Calculated properties

Q: What does HSE06 (partly with r2SCAN force constants) + T-matrix and Boltzmann transport give for copper incorporated on the hafnium sublattice in baddeleyite-type hafnium oxide (charge state -2, 1 unpaired electron, off-center Cu, free-carrier scattering neglected, defect concentration 1×10²⁰ cm⁻³) (remark: the same calculation in r2SCAN missed its lab check on dopants that give free carriers; leaves out scattering by the defect's spin or reorientation; the host's anharmonic force constants fit less well than usual)?
A: The average defect scattering rate of 1.5 THz phonons from mass contrast alone is 0.44 ns⁻¹, the average defect scattering rate of 2 THz phonons from mass contrast alone is 1.4 ns⁻¹, the average defect scattering rate of 3 THz phonons from mass contrast alone is 9.0 ns⁻¹, the average defect scattering rate of 4 THz phonons from mass contrast alone is 32 ns⁻¹, the average defect scattering rate of 6 THz phonons from mass contrast alone is 45 ns⁻¹ and the average defect scattering rate of 8 THz phonons from mass contrast alone is 36 ns⁻¹.

Task: estimate the HSE06 (partly with r2SCAN force constants) + T-matrix and Boltzmann transport result for palladium incorporated on the magnesium sublattice in MgO (magnesium oxide) (defect charge +2, concentration 1e20 cm⁻³, carrier-phonon scattering not included) (remark: the same calculation in r2SCAN missed its lab check on dopants that give free carriers).
Answer: average defect scattering rate of 2 THz phonons from mass contrast alone 1.6 ns⁻¹, average defect scattering rate of 3 THz phonons from mass contrast alone 18 ns⁻¹, average defect scattering rate of 4 THz phonons from mass contrast alone 230 ns⁻¹, average defect scattering rate of 6 THz phonons from mass contrast alone 81 ns⁻¹, average defect scattering rate of 8 THz phonons from mass contrast alone 30 ns⁻¹ and average defect scattering rate of 12 THz phonons from mass contrast alone 21 ns⁻¹

Task: estimate the r2SCAN + T-matrix and Boltzmann transport result for V on Si's site in beta-Si3N4 in P63/m (charge +1, no free-carrier scattering, 1e20 defects/cm³) (remark: this method missed its lab check on dopants that give free carriers; this method makes the pure crystal's conductivity far too high).
Answer: average defect scattering rate of 2 THz phonons from mass contrast alone 0.091 ns⁻¹, average defect scattering rate of 3 THz phonons from mass contrast alone 0.68 ns⁻¹, average defect scattering rate of 4 THz phonons from mass contrast alone 1.9 ns⁻¹, average defect scattering rate of 6 THz phonons from mass contrast alone 18 ns⁻¹, average defect scattering rate of 8 THz phonons from mass contrast alone 35 ns⁻¹ and average defect scattering rate of 12 THz phonons from mass contrast alone 28 ns⁻¹

Task: estimate the PBEsol (partly with r2SCAN force constants) + T-matrix and Boltzmann transport result for In on Zn's site in zinc-blende ZnSe in F-43m (charge +1, no free-carrier scattering, 1e20 defects/cm³) (remark: the same calculation in r2SCAN missed its lab check on dopants that give free carriers).
Answer: average defect scattering rate of 0.5 THz phonons from mass contrast alone 0.012 ns⁻¹, average defect scattering rate of 1 THz phonons from mass contrast alone 0.38 ns⁻¹, average defect scattering rate of 1.5 THz phonons from mass contrast alone 8.7 ns⁻¹, average defect scattering rate of 2 THz phonons from mass contrast alone 14 ns⁻¹ and average defect scattering rate of 3 THz phonons from mass contrast alone 5.0 ns⁻¹

Task: estimate the HSE06 (partly with r2SCAN force constants) + T-matrix and Boltzmann transport result for molybdenum on a lattice site in Si (silicon) (net charge -1, 1 unpaired e⁻, 1E20 defects/cc, free-carrier scattering omitted) (remark: the same calculation in r2SCAN missed its lab check on dopants that give free carriers; leaves out scattering by the defect's spin or reorientation; from a small supercell, whose images affect the defect strongly; the force constants are rough).
Answer: average defect scattering rate of 1 THz phonons from mass contrast alone 0.17 ns⁻¹, average defect scattering rate of 1.5 THz phonons from mass contrast alone 1.1 ns⁻¹, average defect scattering rate of 2 THz phonons from mass contrast alone 5.3 ns⁻¹, average defect scattering rate of 3 THz phonons from mass contrast alone 160 ns⁻¹, average defect scattering rate of 4 THz phonons from mass contrast alone 93 ns⁻¹ and average defect scattering rate of 6 THz phonons from mass contrast alone 52 ns⁻¹

Q: What does r2SCAN + T-matrix and Boltzmann transport give for barium incorporated on the indium sublattice in ZnInGaO4 (indium gallium zinc oxide) in R3m, no. 160 (ordered model, q = -1, n_def = 1×10²⁰ cm⁻³, without phonon-carrier scattering) (remark: this method missed its lab check on dopants that give free carriers; the real, disordered material conducts heat much less well)?
A: The average defect scattering rate of 0.5 THz phonons from mass contrast alone is 0.00062 ns⁻¹, the average defect scattering rate of 1 THz phonons from mass contrast alone is 0.010 ns⁻¹, the average defect scattering rate of 1.5 THz phonons from mass contrast alone is 0.062 ns⁻¹, the average defect scattering rate of 2 THz phonons from mass contrast alone is 0.24 ns⁻¹, the average defect scattering rate of 3 THz phonons from mass contrast alone is 5.8 ns⁻¹ and the average defect scattering rate of 4 THz phonons from mass contrast alone is 4.8 ns⁻¹.